Crystal, Case, Theory, Remark, Intensity-weighted band centre (harmonic) [1/cm], Harmonic frequency with H replaced by D [1/cm]
"hydroxylated α-cristobalite SiO2(101) (single silanols, 4.9 OH/nm²)", "band of the rock of CH3 bonded to Si (mixed with the antisymmetric Si-C stretch of CH3 bonded to Si; the 2nd highest in wavenumber of 3 such; 2 modes per cell) at the reacting site before the step O-SiMe3* + Al2Me6 → O-Al2Me5* + SiMe4 (earlier: SiMe3(NMe2) binds at O-H and loses NMe2 as HNMe2), A_cell = 1.6 nm²", r2SCAN+rVV10, such values missed their lab check in r2SCAN+rVV10, 764, 621